Calculated properties

| Compound | Space group | System | Theory | net spin magnetization integrated over the cell [μ_B] | Largest single-site spin moment (m_max) [μ_B] |
|---|---|---|---|---|---|
| Sr2HfTiO6 | C2/m, #12 | neutral hafnium-on-strontium antisite, 30-atom supercell | r2SCAN+rVV10 | 2 | 0.672 |
| MgMn4O8 | C2, #5 | sulfur-for-oxygen substitution (site 4 of 4), 1 out of 16 | DFT (PBEsol) | 0.000 | 3.169 |